Computed values

compound & symmetry & system & theory & remark & result \\
\hline
AuSn₄(110) surface & No. 88 & 6.6 Å slab & MACE-MPA-0 (machine-learned potential) & - & E_surf 0.4 J/m2 \\
Ca₂IrZn₆ & No. 164 & - & MACE-MPA-0 (machine-learned potential) & - & formation energy from the elements -0.3 eV per atom \\
β-W-type Nb₃In & - & Ti_In defect, 1 out of 8 & r2SCAN & - & DOS within ~0.4 eV of E_F 1.154 states/eV per atom \\
ordered Sr₀.₇₅Ca₀.₂₅S & No. 123 & - & PBEsol & - & formation energy from the elements -2.2 eV per atom \\
huntite (CaMg₃C₄O₁₂) & - & P_O defect (site 2 of 3), 1 out of 24 & HSE06 & - & substitution energy 6.9 eV \\
V3Ta2NbC6 & P4mm & neutral V vacancy (site 3 of 3), 48-atom cell, from the pure elements & r2SCAN+D3(BJ) & - & energy of formation 4.6 eV \\
Hf₂TaGe₆ & No. 21 & V_Hf (q = 0) defect, pure-element reservoirs, 36-atom supercell & optPBE-vdW & doubtful: it includes the strain energy of another functional's geometry & energy of formation 3.0 eV \\
ordered In₀.₈₇₅Al₀.₁₂₅P₀.₁₂₅Sb₀.₈₇₅ & No. 6 & Hg_In defect (site 6 of 7), with 14.3% mercury & r2SCAN & - & DOS within ~0.4 eV of E_F 0.357 states/eV per atom \\